Calculations on TiMo$_2$SiC$_4$ [P3m1, #156] (30% unlike-species pairs, P3m1 ordering) with MS2 (remark: doubtful: it includes the strain energy of another functional's geometry) yield an energy measured from that of the P3m1 ordering with an unlike-pair fraction of 20% of 23.59 meV atom⁻¹.
With rev-vdW-DF2, we obtain for Si$_2$SbAsTe$_5$ [P3m1, #156] (40% unlike-species pairs, P3m1 ordering) an energy measured from that of the P3m1 ordering with an unlike-pair fraction of 20% of -1.993 meV atom⁻¹.
With PBE, we obtain for InGa2BP4 [P3m1] (P3m1 order with 30% unlike pairs) an energy measured from that of the P3m1 ordering with an unlike-pair fraction of 20% of -0.483 meV atom⁻¹.
With MACE-MPA-0 (machine-learned potential), we obtain for Ge2SbGaTe5 [P3m1] (P3m1 order with 30% unlike pairs) (remark: doubtful: it includes the strain energy of another functional's geometry) an energy measured from that of the P3m1 ordering with an unlike-pair fraction of 20% of 3.971 meV atom⁻¹.
Calculations on HfTa2NbN4 [P-6m2] (P-6m2 order with 20% unlike pairs) with r2SCAN (remark: doubtful: it includes the strain energy of another functional's geometry) yield an energy measured from that of the P3m1 ordering with an unlike-pair fraction of 20% of 2.521 meV atom⁻¹.
Calculations on PbGe$_2$SnTe$_5$ [P3m1, #156] (30% unlike-species pairs, P3m1 ordering) with PET-MAD-S 1.6 (machine-learned potential) (remark: doubtful: it includes the strain energy of another functional's geometry) yield an energy measured from that of the P3m1 ordering with an unlike-pair fraction of 20% of 5.114 meV atom⁻¹.
Calculations on La2YLuO6 [P3m1] (P3m1 order with 10% unlike pairs) with PBEsol (remark: doubtful: it includes the strain energy of another functional's geometry) yield an energy measured from that of the P3m1 ordering with an unlike-pair fraction of 20% of -8.598 meV atom⁻¹.
Calculations on W$_2$SeTe$_3$ [P$\bar{3}$m1, #164] (5% unlike-species pairs, P$\bar{3}$m1 ordering) with PET-OMat-S+D3(BJ) (machine-learned potential) yield an energy measured from that of the P3m1 ordering with an unlike-pair fraction of 20% of 1.711 meV atom⁻¹.